DFT results

fluorite CaF2, titanium in an interstitial position (Ti_{i}) | HSE06 (remark: a lower state may be missing; the guest may have taken a host atom's site; this method missed its lab check on levels) | zero-phonon transition energy for electron capture by the q = +3 defect: 5.51 eV | Franck–Condon relaxation energy on electron trapping by the +3 charge state: 2.67 eV | free-to-bound emission peak (radiative electron capture, initial q = +3): 2.85 eV | emission bandwidth at 300 K for electron capture by a center of charge +3: 0.95 eV